Simulation summary

## partially F-substituted Ge(100)-(2×1):Cl (one Cl per dimer atom, 0.8 Cl nm⁻² exchanged for F), removal of one surface atom as GeF(g), 1.28 nm² cell
rev-vdW-DF2//r2SCAN+rVV10 results
remark: not checked against measurements; an upper bound
removal energy (at the easiest site found, with any ligands taken from the surface): 3.78 eV

## zeta-Nb$_{2}$O$_{5}$, nitrogen atom occupying an oxygen lattice site (NO), on the 8f site with 2 Nb neighbours at a mean 1.94 Å
HSE06 hybrid DFT results
remark: an unsure finite-size correction; the host's gap is unsure; not checked against measurements
transition level above valence band (+7/+5): 1.62 eV
transition level below conduction band (+7/+5): 2.46 eV

## intermediate in the gas-phase ligand metathesis Ta(CH3O)5 + AlCl3 → Ta(CH3O)4Cl + Al(CH3O)Cl2, total spin 0, having both the existing and the new bonds
ωB97M-V//ωB97X-D3(BJ) results
remark: not checked against measurements
enthalpy at 298 K relative to the separated reactants: -210.5 kJ/mol

## hafnon (HfSiO$_{4}$), nickel atom occupying a hafnium lattice site (NiHf), in its lowest form at each charge
DD-r2SCAN results
remark: the supercell may bias an open shell's anisotropy; not checked against measurements
lowest principal value of the elastic dipole (positive if it expands the crystal) (charge 0): -5.2 eV
middle principal value of the elastic dipole (positive if it expands the crystal) (charge 0): 3.7 eV
highest principal value of the elastic dipole (positive if it expands the crystal) (charge 0): 11.3 eV